Computed values

the breaking of the boron–oxygen bond of BF2–OSi(OH)3, a molecular model of borosilicate glass, by HF together with the H3O⁺ ion in water (3 further explicit waters, etchant at 1 mol/L, its parts already together, associative path) was studied in ωB97M-V/C-PCM//B3LYP-D4 (remark: this method missed its lab check; the change with temperature is unreliable; rough, as its top isn't a saddle), where its log10 k (Eyring, per bond, k in s⁻¹, 80 °C, 1 M preassociated etchant) equals 4.6. a near-interface Ge dangling bond with three Ge back-bonds at HfO2/Ge(001) (0.7 Å into the Ge from interface 2, the lower (001) face of Ge against HfO2, total charge 0, reaction: Ge-H + H′2 → Ge-H′ + HH′) was studied in DFT (r2SCAN) (remark: one path at one site in one model; an end point may not be fully relaxed; more than one step, with one saddle converged; the path dips below its start; not checked against measurements), where its forward activation energy equals 1.19 eV. anatase TiO2 with 2 Ti replaced by W and 1 Ti vacancy per 16 f.u. (lowest arrangement found, stress-free) was studied in HSE06 on r²SCAN+rVV10 geometries (remark: the same calculation in r2SCAN+rVV10 missed its lab check; these methods wrongly put other TiO2 phases below rutile), where its ΔE_tot w.r.t. the rutile-type phase equals -51.7 meV per formula unit. gaseous GeBr2 (name: dibromogermylene) was studied in G0W0@ωB97X-D3(BJ)//ωB97X-D3(BJ) (remark: not checked against measurements), where its electron binding energy of occupied level 8, numbered downward from the highest with degenerate levels taken together equals 23.9 eV and its electron binding energy of occupied level 9, numbered downward from the highest with degenerate levels taken together equals 24.5 eV. Within DD-RSH-CAM, substitutional vanadium on the Al site in Al8As7Sb [F-43m] (an ordered alloy, on the 16e site with 3 As + 1 Sb neighbours at a mean 2.49 Å) (remark: this method missed its lab check on levels) is found to have a ZPL for capture of a valence-band hole (initial charge state -1) of 1.35 eV, a Franck-Condon shift dFC for capture of a hole by a center of charge -1 of 0.24 eV, a mean energy of the phonons coupled to hole capture by a centre of charge -1 of 30 meV, a Huang–Rhys factor (lower bound) for hole capture in the -1 charge state of 8.0, a classical barrier for nonradiative hole capture in charge state -1 of 1.30 eV and a PL band maximum ħω_max for radiative capture of a VBM hole in charge state -1 of 1.11 eV. An O atom (bonded to 1 In, 1 Ga and 1 Zn; 3.24 Å from the defect) at an O vacancy (charge 0; the missing O was bonded to 1 Ga and 3 Zn; nearest metals Ga at 1.6 Å, Zn at 1.7 Å, Zn at 1.9 Å, Zn at 2.4 Å and Zn at 3.4 Å) in In-Ga-Zn oxide (amorphous, 2:1:3 metal atomic ratio) was studied in HSE06 on r²SCAN geometries (remark: such values missed their lab check; a learned potential made the glass), where its ¹⁷O quadrupole coupling constant (C_Q) equals 5.97 MHz. Within DFT-PBEsol, an ordered alloy with nickel at a site fraction x = 1/16 on the copper sublattice of copper [Fm-3m] (neutral Cu15Ni cell of symmetry Im-3m) is found to have a lattice constant a_avg expressed for the parent unit cell of 3.554 angstrom. a free-standing (100) film of 6 cation layers cut from antipolar orthorhombic (Pbca) Hf0.5Zr0.5O2 (indexed on a 10.0 × 5.2 × 5.1 Å cell, Hf and Zr in alternate planes, with 2 HF taken up on each face per 27 Å² cell) was studied in PBEsol on r²SCAN+rVV10 geometries (remark: not checked against measurements; the bare film is only metastable), where its ΔE per adsorbed HF with respect to the clean film (negative when adsorption is favored) equals -2.200 eV. Within hybrid DFT (HSE06), a Ge dangling bond (backed by three Ge) with added F near the interface of GeO2 on Ge(001) (0.8 Å into the Ge from interface 1) (remark: one site in one model; shallow levels aren't counted; a lower structure may be missing) is found to have a q for all EF within the Ge band gap of 0.00 e. C_i near the interface of nitrided SiO2 with polar-face 4H-SiC (5.5 Å into the amorphous SiO2 from interface 1, the Si face, (0001), of 4H-SiC against nitrided SiO2, bonded to 1 O + 1 Si at charge +2, bonded to 1 O + 2 Si at charge -1) was studied in hybrid DFT (HSE06) (remark: one site in one model; a metastable level; includes a wider rearrangement of the stack; this method missed its lab check; includes rebonding), where its vertical transition level for charge +2 to +1 above the VBM of 4H-SiC equals 2.81 eV, its relaxation energy after the vertical transition from charge +2 to +1 equals 1.94 eV and its mass-weighted atomic displacement on charge capture or emission, ΔQ (+2/+1) equals 9.7 amu^½ Å. The Va_Al–H_i complex in theta-aluminum oxide [C2/m] (charge 0, C1 symmetry, local vibrational mode: the only one, mainly a stretch of O-H) was studied in HSE06 at r²SCAN's lattice, where its harmonic vibrational frequency equals 3778 cm^-1. Cl solute diffusion along the fcc-Ir Σ7 (321)/[-111] symmetric tilt GB was studied in RPBE (remark: the same calculation in r2SCAN missed its lab check), where its activation energy for diffusion along [-111] (including any defect formation energy) equals 2.08 eV, its activation energy for diffusion along [1-45] (including any defect formation energy) equals 2.33 eV, its activation energy in the easiest direction minus the bulk value equals -0.89 eV and its activation energy of the triple product sδD_gb minus that of bulk diffusion (easiest direction) equals -2.87 eV. Within r²SCAN molecular dynamics, the recoil ejection of Zn(OH2) from the surface of rearranged form of amorphous InGaZnO4 with OH, then modified (added HF: 5.2 per nm²) (kick along the outward normal to the group Zn(OH2) as a whole, which has 2 Zn-O and 2 Zn-F bonds to the surface and whose Zn lies 2.09 Å below the highest atom, 1.16 nm² cell at 0 K, one trajectory after a recoil of 14.45 eV, the departing fragment being the kicked atoms with any ligands that hung on them, less any that have broken away) (remark: may be off, as the trajectory didn't conserve energy well; a learned potential made the glass) is found to have a fragment rise at 8.8 fs of 0.51 angstrom, a fragment rise at 17.8 fs of 1.01 angstrom, a fragment rise at 28.3 fs of 1.55 angstrom, a fragment rise at 38.8 fs of 2.03 angstrom, a fragment rise at 52.3 fs of 2.55 angstrom and a fragment rise at 68.8 fs of 3.03 angstrom. Within harmonic transition-state theory on RPBE//rev-vdW-DF2, the reaction Mo(C6H6)2* → Mo(cyclo[CCHCHCHCHCH])(C6H6)* + H* on Mo/Si-terminated tetragonal MoSi2(110) (remark: the reactant is unbound in this method, so this means little) is found to have a log10 k_fwd (s⁻¹) at 200 °C of 7.6, a log10 k_fwd (s⁻¹) at 300 °C of 8.5 and a log10 k_fwd (s⁻¹) at 400 °C of 9.1. a shorted capacitor of tetragonal (P42/nmc) HfO2 (100) between Ir(110) electrodes (8 cation planes thick, clamped to the polar phase's lattice, pseudocubic indices, fourfold axis in the plane along the polar phase's long axis, fcc Ir strained to fit the film, abrupt single-domain model) was studied in PBEsol on r²SCAN+rVV10 geometries (remark: the same calculation in HSE06 missed its lab check), where its electron injection barrier (average of top and bottom contacts) equals 1.88 eV and its valence band offset to the electrode Fermi level, averaged over both interfaces equals 2.60 eV. Within G0W0@ωB97X-D3(BJ)//ωB97X-D3(BJ), gaseous SnMe(NH2)3 (name: triamido(methyl)tin) (remark: not checked against measurements) is found to have an electron binding energy of occupied level 8, numbered downward from the highest with degenerate levels taken together of 16.0 eV, an electron binding energy of occupied level 9, numbered downward from the highest with degenerate levels taken together of 16.4 eV, an electron binding energy of occupied level 10, numbered downward from the highest with degenerate levels taken together of 22.4 eV and an electron binding energy of occupied level 11, numbered downward from the highest with degenerate levels taken together of 25.9 eV.